DFT results

We ran rigid-ion Morse (force field) on ordered Mg₀.₇₅Zn₀.₂₅O [Cmmm, orthorhombic] and found that its bulk modulus K is 173 GPa.
We ran PET-OMat-S (machine-learned potential) on VCr [Pm3̄m, cubic] and found that its bulk modulus K is 206 GPa.
When TiNb₂CN₂ [P3m1, trigonal] is calculated with SevenNet-l3i5 (machine-learned potential), the bulk modulus K is 264 GPa.
We ran SevenNet-l3i5 (machine-learned potential) on MgZnSnO4 [Imma] and found that its bulk modulus K is 139 GPa.
When ZrVSi4 [F222] is calculated with PET-OMat-S (machine-learned potential), the bulk modulus K is 143 GPa.
We ran SevenNet-l3i5 (machine-learned potential) on Sr₃HfSnO₇ [I4mm, tetragonal] and found that its bulk modulus K is 129 GPa.
We ran PET-OMat-S (machine-learned potential) on BaFe₂PbO₆ [P4/mmm, tetragonal] and found that its bulk modulus K is 123 GPa.
We ran DFT (LDA) on ordered Si₀.₈₇₅Ge₀.₁₂₅ [P4̄3m, cubic] and found that its bulk modulus K is 90 GPa.